Simulation summary

Crystal & Space group & Case & Theory & Result & experiment \\
\hline
praseodymium nickel arsenide Pr$_3$Ni$_4$As$_4$ & Immm, no. 71 & - & r²SCAN & density 7.84 g/cm³; energy above competing phases 35 meV/atom; states at Fermi level 0.40 per eV per atom & - \\
barium bismuth arsenide Ba$_3$BiAs & Pnma, no. 62 & - & r²SCAN+rVV10 & formation energy -1.25 eV/atom & - \\
sodium barium phosphide NaBaP & P6$_3$/mmc, no. 194 & - & the relaxation of a second structure type (r²SCAN) & calculated change of the functional's gap to the half-Heusler form 0.52 eV; change of volume to the half-Heusler form 15.0 % & - \\
lithium selenoindate & P$\bar{4}$m2, no. 115 & - & r²SCAN & formation energy -1.05 eV/atom & - \\
MnV5N3 & Cm & double counting: following, bands: r2scan, kelvin: 600 & r²SCAN+DMFT at 600 K, paramagnetic & paramagnet's gap by DMFT 0.0 eV; lasting local moment by DMFT 1.22 μB; instantaneous local moment by DMFT 2.32 μB & - \\
tantalum tungsten carbide Ta$_2$WC$_3$ & P$\bar{3}$m1, no. 164 & - & r²SCAN & density 14.84 g/cm³; energy above competing phases 158 meV/atom; cohesive energy 8.15 eV/atom; states at Fermi level 0.36 per eV per atom & - \\
Mn2MoO5 & I41/amd & (112) surface & r²SCAN+U & surface energy 0.57 J/m2 & - \\
Au$_3$SeF & P$\bar{1}$, no. 2 & - & r²SCAN+rVV10 & volume 18.9 Å³/atom & - \\
sodium silver scandium selenide NaAgSc$_2$Se$_4$ & R$\bar{3}$m, no. 166 & - & r²SCAN & volume 22.5 Å³/atom & - \\
BiPo$_2$O$_5$F & P3m1, no. 156 & - & HSE06 & calculated band gap 3.05 eV & - \\
L10 FeAu & - & - & r²SCAN & density 13.93 g/cm³; energy above competing phases 111 meV/atom; cohesive energy 3.93 eV/atom; states at Fermi level 0.53 per eV per atom & - \\
FeSi3 & Cmce & - & r²SCAN & density 4.44 g/cm³; energy above competing phases 306 meV/atom; cohesive energy 4.57 eV/atom; states at Fermi level 0.32 per eV per atom & - \\
BaBiSnF7 & P-1 & - & r²SCAN & formation energy -3.05 eV/atom & - \\
ordered CdTe$_{0.2}$Se$_{0.8}$ & Imm2, no. 44 & - & r²SCAN+rVV10 & density 5.65 g/cm³; energy above competing phases 7 meV/atom; cohesive energy 2.67 eV/atom & - \\
orthorhombic La$_2$CoO$_4$ & - & - & PBEsol+DMFT at 600 K & magnetic ions' share of the states at the poorer edge of the gap by DMFT, taken as 0 if there is no gap or a wide band sets it 0.00 % & - \\
ordered In$_{0.5}$Al$_{0.5}$Se & I$\bar{4}$2d, no. 122 & - & r²SCAN+rVV10 & density 4.60 g/cm³; cohesive energy 3.65 eV/atom & - \\
Ag2Cu2O2(SeO3) & P-1 & - & r²SCAN+rVV10 & formation energy -0.62 eV/atom & - \\
Cu3Zn2Ga3S8 & P-4 & - & HSE06 & calculated least direct gap 2.28 eV; calculated band gap with spin-orbit coupling 2.27 eV & - \\
pyrochlore yttrium ruthenate & - & - & r²SCAN & lead of the best altermagnetic order over the best other 0.0 meV per magnetic atom & - \\
indium tin antimonide InSn$_3$Sb & C2/m, no. 12 & (71$\bar{2}$)-oriented surface & r²SCAN+rVV10 & work function 4.36 eV & - \\
bismuth copper oxide Bi$_2$Cu$_2$O$_5$ & Ibam, no. 72 & - & r²SCAN+rVV10 & formation energy -1.03 eV/atom & - \\
Mn$_5$Si$_3$C & P6$_3$/mcm, no. 193 & (21$\bar{3}$2)-oriented surface & r²SCAN & surface energy 1.77 J/m2 & - \\
fergusonite LaNbO4 & C2/c & - & PBEsol & magnetic moment 0.00 μB/atom & - \\
Y2Re3Rh3B4 & P6/mmm & no spin & r²SCAN & formation energy -0.51 eV/atom & - \\
aluminum hafnium selenide Al$_2$HfSe$_5$ & R3m, no. 160 & - & r²SCAN+rVV10 & volume 23.8 Å³/atom & - \\
titanium vanadium nitride Ti$_3$VN$_4$ & Pm$\bar{3}$m, no. 221 & - & r²SCAN & magnetic moment 0.00 μB/atom & - \\
Mn$_2$O(PO$_4$) & C2/c, no. 15 & - & r²SCAN+U & bulk modulus 137 GPa & - \\
GeTa$_2$Te$_6$ & P2$_1$/c, no. 14 & - & r²SCAN+rVV10 & density 7.80 g/cm³; energy above competing phases 108 meV/atom; cohesive energy 4.20 eV/atom; states at Fermi level 0.19 per eV per atom & - \\
potassium lanthanum vanadium oxide KLaV$_2$O$_6$ & C2, no. 5 & - & r²SCAN+U & magnetic moment 0.00 μB/atom & - \\
alpha-PbO2 & Pbcn & - & r²SCAN & density 9.66 g/cm³; energy above competing phases -44 meV/atom; cohesive energy 3.80 eV/atom; states at Fermi level 0.02 per eV per atom & density = 9.8 g/cm³ (α, columbite, X-ray density); PbO2 (P42/mnm): cohesive energy = 970.7 kJ/mol (298.15 K, atomisation enthalpy at 298 K) \\
barium manganese scandium sulfide BaMnSc$_2$S$_5$ & Pnnm, no. 58 & - & PET-OMat, harmonic, on a structure that the potential relaxed and DFT didn't & lowest optical phonon at Γ (negative if imaginary) by a learned potential 41 cm⁻¹; highest phonon at Γ without the LO shift by a learned potential 363 cm⁻¹; lowest phonon among the waves that double the cell (negative if imaginary) by a learned potential 28 cm⁻¹; most imaginary phonon (negative, or 0 if there is none) by a learned potential 0 cm⁻¹; top of the phonon spectrum by a learned potential 365 cm⁻¹; mean phonon frequency by a learned potential 189 cm⁻¹ & - \\
tungsten molybdenum chromium carbide WMoCr$_2$C$_4$ & R$\bar{3}$m, no. 166 & - & r²SCAN & largest atomic moment 0.65 μB; magnetisation 0.00 T; size of the spin polarisation at Fermi level 0.00 %; lead of parallel spins over the best other order -8 meV per magnetic atom & - \\